Computed values

crystal & symmetry & case & functional & remark & result \\
\hline
single interstitial Ni atom in a-Al$_2$SiO$_5$ & - & mean over cells' lowest sites & r2SCAN meta-GGA & not checked against measurements; a learned potential made the glass; inside a band & transition level above valence band (+3/+2) -1.05 eV \\
4H-SiC & - & nearest-neighbor $\mathrm{Mg_{Si}}$–$\mathrm{B_{Si}}$ pair, on the quasi-cubic site of Si and the quasi-cubic site of Si, net spin 2 μB at charge -1 and 1 μB at charge -2 & r2SCAN meta-GGA & the spin is unsure; this method missed its lab check & transition level above valence band (-1/-2) 0.78 eV; transition level below conduction band (-1/-2) 1.83 eV \\
zinc-blende CdTe & F-43m & Zr on Cd's site & DD-RSH-CAM & spin-orbit coupling matters here, and is left out; less sure for a partly filled d or f shell & transition level above valence band (+2/+1) 0.95 eV; transition level below conduction band (+2/+1) 1.01 eV; transition level above valence band (+1/0) 1.66 eV; transition level below conduction band (+1/0) 0.31 eV \\
alpha-Bi$_2$Se$_3$ & - & point defect $\mathrm{Br_{Se}}$, on the 6c site with 3 Bi neighbours at a mean 2.85 Å & r²SCAN+rVV10 with HSE06 band edges + a hydrogenic model with r²SCAN's band mass & spin-orbit coupling matters here, and is left out; this method missed its lab check & transition level above valence band (+1/0) 0.81 eV; transition level below conduction band (+1/0) 0.00 eV \\
θ-Al2O3 & C2/m & Hf on Al's site next to a vacancy of O, in its lowest form at each charge & DD-r²SCAN & not checked against measurements & transition level above valence band (0/-1) 7.02 eV; pressure coefficient of the transition level's height above the valence band (0/-1) 10 meV/GPa; pressure coefficient of the transition level's depth below the conduction band (0/-1) 35 meV/GPa \\
monoclinic YAl$_3$N$_4$ & #8 & point defect $\mathrm{Pt_{Y}}$, an ordered alloy & HSE06 hybrid DFT & spin-orbit coupling matters here, and is left out; less sure for a partly filled d or f shell; a charge may not be stable; the host's gap may be too narrow & transition level above valence band (-2/-3) 3.67 eV; transition level below conduction band (-2/-3) 0.06 eV \\
wurtzite AlN & P63mc & S on N's site next to Ti on Al's site, in its lowest form at each charge & DD-r²SCAN & the pair may not be bound; not checked against measurements & transition level above valence band (+2/+1) 2.96 eV; pressure coefficient of the transition level's height above the valence band (+2/+1) 9 meV/GPa; pressure coefficient of the transition level's depth below the conduction band (+2/+1) 35 meV/GPa \\
monoclinic Al$_7$BN$_8$ & #8 & point defect $\mathrm{Bi_{B}}$, an ordered alloy & G0W0 from r²SCAN + r²SCAN relaxation energies & spin-orbit coupling matters here, and is left out; the host's gap may be too narrow; not converged with the cell's size; not checked against measurements & transition level above valence band (+2/+1) 1.65 eV; transition level above valence band (+1/0) 2.19 eV; transition level above valence band (0/-2) 4.56 eV \\
cubic Y2O3 & Ia-3 & vanadium (V, which isn't a vacancy) on Y's site, on the Y site with 6 O neighbours at a mean 2.28 Å, net spin 0 μB at charge +2 and 1 μB at charge +1 & DD-r²SCAN & - & transition level above valence band (+2/+1) 2.34 eV; transition level below conduction band (+2/+1) 4.48 eV \\
α-quartz GeO2 & P3121 & Al on Ge's site, net spin 1 μB at charge 0 and 0 μB at charge -1 & HSE06 hybrid DFT & - & transition level above valence band (0/-1) 1.47 eV; transition level below conduction band (0/-1) 4.11 eV \\
HfZrO4 & Pc & Sr on Hf's site next to Ta on Hf's site, an ordered alloy, in its lowest form at each charge & HSE06 hybrid DFT & its two charges lie on unlike sites or axes; not checked against measurements & transition level above valence band (-1/-2) 5.04 eV; pressure coefficient of the transition level's height above the valence band (-1/-2) 16 meV/GPa; pressure coefficient of the transition level's depth below the conduction band (-1/-2) -6 meV/GPa \\
hexagonal La2O3 & P-3m1 & Y on La's site next to a vacancy of O, in its lowest form at each charge & HSE06 hybrid DFT & not checked against measurements & transition level above valence band (+1/0) 4.16 eV; pressure coefficient of the transition level's height above the valence band (+1/0) 15 meV/GPa; pressure coefficient of the transition level's depth below the conduction band (+1/0) -10 meV/GPa \\